formula; symmetry; case; method; remark; surface energy [J/m2]
magnesium bromide(0001) surface; R-3m, no. 166; -; r2SCAN+rVV10; -; 0.10
Ca3Ni2Ga9(130) surface; Immm, no. 71; non-spin-polarized; r2SCAN; -; 0.99
Ta2Te3(20-1) surface; C2/m, no. 12; -; optB86b-vdW; -; 0.20
KSO2Br(102) surface; Pmmn, no. 59; -; r2SCAN+rVV10; -; 0.24
Hf2GeN; P63/mmc; (10-10) surface; r2SCAN; -; 1.48
Sc2PdIn(103) surface; P4/mmm, no. 123; -; r2SCAN; perhaps lowered by a distortion; 1.22
Ra5Ga6O14; Cmc21; (221) surface; r2SCAN; perhaps lowered by a distortion; 0.83
Pd3Te(130) surface; I-4, no. 82; -; r2SCAN; perhaps lowered by a distortion; 0.78
bismuth telluride bromide(0001) surface; P3m1, no. 156; -; r2SCAN+rVV10; -; 0.15
La2Cu2Ag(041) surface; Cmmm, no. 65; -; LDA; -; 1.02
Ta11V4(211) surface; P42/mnm, no. 136; -; r2SCAN; -; 2.87
La5Ga2Bi(001) surface; I4/mcm, no. 140; -; r2SCAN+rVV10; -; 0.81